DFT results

Q: What does HSE06 give for Er on Ga's site in zinc-blende GaAs (space group F-43m) (neutral) (remark: from a small supercell, whose images affect the defect strongly)?
A: The onsite force constant Φ<sub>ii</sub> of the erbium atom along any direction is 10.9 eV/Å².

Task: estimate the PBEsol result for an Er<sub>Mg</sub> center in MgO (net charge +1 e).
Answer: onsite force constant Φ<sub>ii</sub> of the erbium atom along any direction 22.8 eV/Å²